DFT results

HfZrMo2S8 [Pm]
functional: PBE+D3(BJ)
E_f: -1.2 eV atom⁻¹

Zn10S6TeSe3 [P1, No. 1]
functional: DFT-PBE
remark: doubtful: it includes the strain energy of another functional's geometry
E_f: -0.7 eV atom⁻¹

Hg3AuSO [Pmm2, No. 25]
functional: MACE-MPA-0 (machine-learned potential)
remark: doubtful: it includes the strain energy of another functional's geometry
E_f: -0.1 eV atom⁻¹

Ag2As2S3Te2Se [Cm]
functional: DFT-PBEsol
E_f: 0.0 eV atom⁻¹

Au2K10AsP3 [P3m1, No. 156]
functional: PET-OMAD-S (machine-learned potential)
E_f: -0.4 eV atom⁻¹

PbSiGeC [I2_12_12_1, No. 24]
functional: rSCAN
remark: doubtful: it includes the strain energy of another functional's geometry
E_f: 0.6 eV atom⁻¹

RbKW2O6 [Fm-3m]
functional: DFT-PBEsol
E_f: -2.2 eV atom⁻¹

W4S5SeTe2 [Cm, No. 8]
functional: DFT-r2SCAN
remark: doubtful: it includes the strain energy of another functional's geometry
E_f: -0.6 eV atom⁻¹

Mo2AsP3 [Cm, No. 8]
functional: LAK
remark: doubtful: it includes the strain energy of another functional's geometry
E_f: -0.3 eV atom⁻¹

BaPbV2Se6 [P-6m2]
functional: r2SCAN+rVV10
remark: doubtful: it includes the strain energy of another functional's geometry
E_f: -1.0 eV atom⁻¹

cobalt diiodide [P-3m1, No. 164]
functional: rev-vdW-DF2
E_f: -0.3 eV atom⁻¹
experiment: formation enthalpy = -89 kJ/mol (CdI2 type)

Pb2SnGe3 [I-4m2, No. 119]
functional: DFT (LDA)
remark: doubtful: it includes the strain energy of another functional's geometry
E_f: 0.2 eV atom⁻¹